- PdRu [P-3m1, #164], 3:3 superlattice: PBE c-axis resistivity scaling figure of merit (ρ0λ) 11.59 10⁻¹⁶ Ω m²
- indium metal (In) [I4/mmm, #139]: LDA c-axis resistivity scaling figure of merit (ρ0λ) 7.857 10⁻¹⁶ Ω m²
- RhPd [R-3m, #166], 1:1 superlattice: PBE c-axis resistivity scaling figure of merit (ρ0λ) 3.783 10⁻¹⁶ Ω m²
- α-titanium: PBEsol c-axis resistivity scaling figure of merit (ρ0λ) 9.619 10⁻¹⁶ Ω m²
- AgAl [P4/mmm, #123], 3:3 superlattice: PBE c-axis resistivity scaling figure of merit (ρ0λ) 12.99 10⁻¹⁶ Ω m²
- ZrHf [P-6m2, #187], 1:1 superlattice: PBE c-axis resistivity scaling figure of merit (ρ0λ) 14.07 10⁻¹⁶ Ω m²
- AgLi [R-3m, #166], 1:1 superlattice: r²SCAN+D4 c-axis resistivity scaling figure of merit (ρ0λ) 10.85 10⁻¹⁶ Ω m²